When LaPd3Au9 in C2/m is calculated with DFT-r2SCAN, the La 5d orbital occupancy per atom is 1.9, the occupied La 5d band centre relative to EF is -3.62 eV, the La 4f orbital occupancy per atom is 0.2, the occupied La 4f band centre relative to EF is -2.57 eV, the Pd 4d orbital occupancy per atom is 9.4 and the occupied Pd 4d band centre relative to EF is -2.54 eV.
When Y12Ru6Bi in Im-3 is calculated with DFT-r2SCAN, the average net Bader charge per Y atom is 1.29 e, the average net Bader charge per Ru atom is -2.12 e and the average net Bader charge per Bi atom is -2.02 e.